DFT results

According to r²SCAN, Nb2RuAg [P4/mmm] (on the lattice of Nb2RuNi) (remark: without LO-TO splitting) has a top optical phonon of 283 cm-1.
According to r²SCAN, LuCoC2 [Amm2, no. 38] has a longest distance from C to its first shell of neighbours of 1.376 Å.
According to r²SCAN, In2AlAs2Sb [I-4m2, no. 119] (under 4.5 GPa) has a change in volume of -6.552 %.
According to HSE06, NbCo2Cu [Fm-3m, no. 225] (biaxially strained by +1.5% in the (001) plane) has a density of states within about 0.2 eV of the Fermi level of 0.182 states/eV per atom, a mean Fermi velocity of 3.685 10⁵ m/s, an energy relative to the unstrained cell of 4.364 meV/atom and a mean in-plane stress, positive in tension of 3.776 GPa.
According to HSE06, HfSnO4 [Cmmm, no. 65] has a calculated band gap of 4.1 eV.
At the rMS-RPBEl level, beta-NiMn shows a density of states within about 0.2 eV of the Fermi level of 0.624 states/eV per atom, a mean Fermi velocity of 3.835 10⁵ m/s, a spin polarisation near the Fermi level of -44.45 % and a largest spin moment on one atom of 3.788 μB.
At the mBEEF level, La2ZnO2 [I4/mmm, no. 139] shows a density of states within about 0.2 eV of the Fermi level of 0.584 states/eV per atom.
At the r²SCAN level, Ga3AlSbAs3 [Pmm2, no. 25] shows a volume of 24 Å³/atom.
At the r2SCAN+SOC level, HfSn2Se5Te [Cm, no. 8] (remark: doubtful: it includes the strain energy of another functional's geometry) shows an energy of formation of -0.7 eV/atom.
At the r²SCAN level, Mg4TaPN6 [Cm] shows a lowest optical phonon at the zone centre (negative if imaginary) of 169.7 cm⁻¹, a mean electronic relative permittivity of 4.529 and a long-wavelength refractive index (mean over directions) of 2.128.
At the SG4 level, Zn4Pt2InAl [P-6m2] shows an energy of formation of -0.3 eV/atom.
According to HSE06, Rb2TlPO4 [I-42m, no. 121] has a density of 4.883 g/cm³, a mean distance to the nearest neighbour of 2.025 Å, a lattice constant a of 6.758 Å, a lattice constant c of 7.004 Å and a mean distance from the Rb site to its 4 nearest neighbours of 2.775 Å.